We ran r2SCAN+rVV10 on the reaction SiHCl* → SiCl* + H* (decomposition of an adsorbed fragment; the group's H moves to a surface Ge atom that is bonded to its site) bridging neighbouring atoms of two dimers in one row (Si and Si) on otherwise clean Si0.5Ge0.5(001)-(2×1) coherently strained to Si (−2.0% strain) (cell cross-section 2.36 nm² parallel to the surface) (remark: one random arrangement of the alloy; the reference surface relaxed to a lower form) and found that its length of the new H-Ge bond in the product is 1.54 Å.